First-principles data

TiTaRu$_2$ (space group P4/mmm), (110)-oriented surface, thickness t = 6.5 Å
functional: DFT-PBEsol
average DOS within approximately ±0.2 eV of the Fermi level: 0.783 states/eV per atom

Ru$_2$Al$_3$, film with its surfaces parallel to the (001) planes, about 14 Å thick, with titanium in place of the outermost aluminum
functional: DFT-PBEsol
average DOS within approximately ±0.2 eV of the Fermi level: 0.604 states/eV per atom
spin polarisation near the Fermi level: 5.29 %
largest on-site spin moment: 0.207 μ_B